PBEsol+DMFT gives MoWGa<sub>4</sub>Sb<sub>2</sub>O<sub>16</sub> (Immm) a largest lasting moment of a d shell in the paramagnet of 1.399 μB and a largest instantaneous moment of a d shell of 1.960 μB.
PBEsol+DMFT predicts that Ti<sub>4</sub>AgGa<sub>3</sub> (P4/mmm) has a calculated band gap of 0.00 eV.
DFT (PBEsol) gives NiRhF6 (P312) (remark: doubtful: the moment doesn't fit the electron count, so bands are partly filled on this k-mesh) a density of states within about 0.4 eV of the Fermi level of 0.736 states/eV per atom, a spin polarisation near the Fermi level of -39.86 % and a largest spin moment on one atom of 1.731 μB.
r2SCAN+rVV10 predicts that Ta2NbB4 (P1) (remark: doubtful: it includes the strain energy of another functional's geometry) has an energy of formation of -0.85 eV per atom.